We ran HSE06 on C20H14N2O8 in P-1, triclinic and found that its calculated min. direct gap is 2.29 eV and its calculated band gap including spin-orbit coupling is 2.29 eV.